Simulation summary

r²SCAN gives AgTaO3 (Pnma) a conduction-band effective mass of 0.49 mₑ.
r²SCAN+rVV10 gives trigonal CsYCdBr<sub>6</sub> (P312) a conduction-band effective mass of 0.78 mₑ.
r²SCAN predicts that Sr2LaSbO6 (Fm-3m) has a conduction-band effective mass of 0.39 mₑ.
r²SCAN+rVV10 predicts that monoclinic C<sub>5</sub>H<sub>5</sub>N<sub>5</sub>O<sub>5</sub> (C2/c) has a conduction-band effective mass of 3.30 mₑ.